First-principles data

formula & space group & case & theory & remark & result \\
\hline
Sc3Rh2 & P-3m1 & (0001)-oriented surface, 11.0 Å film & LDA & - & vacuum work function 3.02 eV \\
Zr4CoPt & I422 & - & PBEsol & - & c33 193.1 GPa; c44 28.27 GPa; Poisson's ratio (Voigt–Reuss–Hill average) 0.407; longitudinal wave speed c_L in a polycrystal 4.421 km/s; isotropic aggregate V_S 1.754 km/s; elastic-constant Debye temperature T_D 222.8 K \\
Ca2NiSn2 & C2/m & Al dopant on a Sn site (9-fold site), 1 in 12 & r2SCAN & - & a-axis lattice constant 11.13 angstrom; b lattice parameter 4.538 angstrom; cell length c 10.98 angstrom; ⟨d_NN⟩ at the dopant site 2.409 angstrom; volume change per atom -0.460 % \\
Sc2InN3 & Pmmm & neutral Sc-on-In antisite defect, 48-atom cell & GW (G₀W₀@r2SCAN) & - & calculated largest gap near E_F 1.768 eV; calculated HOMO-LUMO gap 1.768 eV \\
ZrTiTe4 & P2/m & - & MS-B86bl & - & calculated energy band gap 0.00 eV \\
AlGaTe5 & I-4 & - & r2SCAN & - & calculated energy band gap 1.51 eV \\
Fe11Ge5 & Pm-3m & neutral vacancy on the Fe sublattice (next to 8 Fe), 32-atom cell & r2SCAN & - & N(E) within ~0.4 eV of E_F 0.590 states/eV per atom; near-E_F spin polarization -37.96 %; total magnetization of the cell 49.25 Bohr magnetons; highest spin magnetic moment among all atomic sites 2.968 Bohr magnetons \\
MgHgBeS3 & P3m1 & (11-20) surface, 3.9 Å film & WC & - & ionization potential (IP) 5.93 eV \\
LaRhGe2 & Cmcm & - & r2SCAN & - & ΔH_f -0.93 eV atom⁻¹ \\
SrPb2Te3 & P-3m1 & - & MACE-MPA-0 (machine-learned potential) & - & K_0 37 GPa \\
D03 Ta3W & - & (110)-oriented surface, 9.2 Å film & PBEsol & - & vacuum work function 4.82 eV \\
NiPS & P21/c & (010) surface, 8.2 Å film & PBEsol+DMFT & - & maximum long-time d-shell magnetic moment in the paramagnetic phase 0.250 Bohr magnetons; largest equal-time local magnetic moment of any d shell 1.060 Bohr magnetons; mass enhancement factor 1.355 \\
RbSbTe2 & R3m & (11-20)-oriented surface, 4.4 Å film & GW (G₀W₀@PBEsol) & - & calculated energy band gap 3.12 eV \\
germanium oxide & Pnma & (100)-oriented surface, 7.2 Å film & HSE06 & - & average nearest-neighbor distance ⟨d_NN⟩ 1.764 angstrom; distance between the top and bottom atomic planes of the slab 4.437 angstrom; minimum nearest-neighbour distance 1.697 angstrom \\
Ta6WC7 & C2/m & (001)-oriented surface, 13.9 Å film & r2SCAN & - & surface energy 2.37 J/m^2 \\
Zr2Ti3VN8 & Cm & - & r2SCAN+D3(BJ) & doubtful: the cell and its end members may not have kept one structure & mixing energy relative to ZrTi2N4 and ZrV2N4 in the Cmcm structure -12.88 meV per atom \\
CuNi3Sn2Sb & Cm & (010)-oriented surface, 4.0 Å film & HSE06 & - & vacuum work function 4.59 eV \\
triclinic cupric tungstate & - & Ir dopant on a Cu site, 1 in 4 & PBEsol & not the ground state & a-axis lattice constant 4.592 angstrom; b lattice parameter 4.940 angstrom; cell length c 5.699 angstrom; mean dopant-site bond length (CN = 4) 1.984 angstrom; volume change per atom -2.574 % \\
chromium gallium carbide MAX phase & - & Fe dopant on a Ga site, 1 in 8 & PBEsol & - & N(E) within ~0.4 eV of E_F 0.857 states/eV per atom; near-E_F spin polarization -1.90 %; total magnetization of the cell 3.493 Bohr magnetons; highest spin magnetic moment among all atomic sites 2.651 Bohr magnetons \\
BaTiBi3 & P63/mmc & - & r2SCAN & - & a-axis lattice constant 7.596 angstrom; cell length c 6.406 angstrom; calculated density 8.426 g/cm³; average nearest-neighbor distance ⟨d_NN⟩ 3.036 angstrom; minimum nearest-neighbour distance 2.847 angstrom \\
SrCa2YSe4 & P2/m & - & r2SCAN & - & N(E) within ~0.4 eV of E_F 0.271 states/eV per atom \\
K3MoO3F3 & R3 & - & PBEsol & - & ΔH_f -2.50 eV atom⁻¹ \\
Ba3W2O9 & R-3m & Ca dopant on a Ba site (site 1 of 2), 1 in 12 & LDA & doubtful: it includes the strain energy of another functional's geometry & energy of substitution 0.60 eV \\
yttrium orthotantalate & Pmn21 & (100)-oriented surface, 10.6 Å film & HSE06 & doubtful: the cells may differ in a second way, such as a distortion that only some of them made, so their differences needn't come from the stated change & average nearest-neighbor distance ⟨d_NN⟩ 1.945 angstrom; minimum nearest-neighbour distance 1.742 angstrom \\